DFT results

At the DFT-r2SCAN level, rhombohedral CuGePSe (R3m) shows a DOS-weighted average of E − EF over occupied P 3p states of -4.61 eV, a per-atom electron population of the occupied Se(4p) states of 4.7 and a DOS-weighted average of E − EF over occupied Se 4p states of -3.98 eV.
At the DFT-r2SCAN level, Y4PdPt5 (C2/m) shows a mean imaginary dielectric constant ε₂ due to interband transitions at wavelengths of 800 to 2500 nm of 37.
At the DFT-r2SCAN level, tetragonal CuFeTi2 (P4/mmm) shows a slope of ln(magnetic moment) vs. ln(volume) of 2.16 and a bulk modulus (K) of 138 GPa.
At the DFT-r2SCAN level, orthorhombic Ga2NiNd (Cmmm) shows a zz component of the Ni electric-field-gradient tensor in its principal axis system of -2.84 ×10²¹ V/m², an asymmetry parameter η of the Ni EFG tensor of 0.11, an abs(CQ) for Ni of 11.1 MHz and a highest nuclear quadrupole resonance frequency of nickel of 5.57 MHz.
According to DFT-r2SCAN, MgHf6In (P4/mmm) has a DOS at EF of 0.89 per eV per atom.
At the DFT-r2SCAN level, monoclinic Sn2Cd2RbCs3 (Pm) shows an average atomic basin volume of cesium from Bader analysis of 45.1 Å³, an average atomic basin volume of rubidium from Bader analysis of 35.5 Å³, an average atomic basin volume of cadmium from Bader analysis of 40.7 Å³ and an average atomic basin volume of tin from Bader analysis of 56.6 Å³.
At the r2SCAN+rVV10 level, rhombohedral PtBa2Se (R-3m) shows a shear modulus μ of 21.4 GPa, a Young's modulus of elasticity of 54.7 GPa, a Poisson's ratio of 0.28, a density of 6.69 g cm⁻³, a bulk modulus (K) of 41.4 GPa and a universal elastic anisotropy (AU) of 1.4.
According to r2SCAN + SOC, K3Tl2Br5 (C2/m) has a hole-band spin splitting of 0.00 meV, a spin-splitting coefficient αVB of 0.00 eV Å, a spin-splitting energy ΔE (CB) of 0.00 meV and a linear spin-splitting coefficient of the conduction band of 0.00 eV Å.